Computed values

| compound | space group | method | result |
|---|---|---|---|
| FeMnSi2O6 | C2/c | r²SCAN+U | n(O 2p) per atom summed over filled states 5.2; DOS-weighted average of E − E_VBM over occupied O 2p states -4.38 eV |
| Sn4Ga2Mn6Zr | P6/mmm | r2SCAN meta-GGA | Fermi-level density of states 0.56 per eV per atom |